First-principles data

Sb$_2$SeCl in R$\bar{3}$m, temperature: 300, doping: 20 by scattering in proportion to the density of states in r2SCAN with spin-orbit coupling => Seebeck coefficient at room temperature and an electron concentration of 10²⁰ cm⁻³ with a scattering rate proportional to the density of states -53 μV K⁻¹, Seebeck coefficient α at room temperature for 10²⁰ cm⁻³ hole doping with relaxation time τ ∝ 1/DOS 19 μV K⁻¹
KLiHg$_2$As$_2$ in P$\bar{3}$m1, temperature: 300, doping: 20 by scattering in proportion to the density of states in r2SCAN with spin-orbit coupling => Seebeck coefficient at room temperature and an electron concentration of 10²⁰ cm⁻³ with a scattering rate proportional to the density of states -82 μV K⁻¹, Seebeck coefficient α at room temperature for 10²⁰ cm⁻³ hole doping with relaxation time τ ∝ 1/DOS -16 μV K⁻¹